DFT results

As_Hf in baddeleyite-type hafnium dioxide (charge state -1) was studied in r2SCAN, where its As–O interatomic distance (2 closest O neighbours) equals 1.84 Å, its harmonic arsenic–oxygen stretch constant for the 2 closest oxygen atoms equals 9.9 eV/Å², its d(As–O) for the 3rd nearest O atom equals 1.88 Å, its As–O stretching force constant for the 3rd nearest O atom equals 8.3 eV/Å², its As–O distance (4th nearest O atom) equals 2.55 Å and its spring constant along the line from arsenic to the 4th closest oxygen atom equals -0.8 eV/Å².